Simulation summary

* tetragonal Cu-Al compound CuAl$_7$ (space group P4/mmm): LDA density of states within about 0.4 eV of the Fermi level 0.361 states/eV per atom
* (10-11) rhombohedral Ag-Cu-Al compound Ag$_2$CuAl$_2$ surface (space group R-3m), film thickness 9.9 Å: HSE06 (remark: doubtful: it includes the strain energy of another functional's geometry) surface energy 0.99 J/m2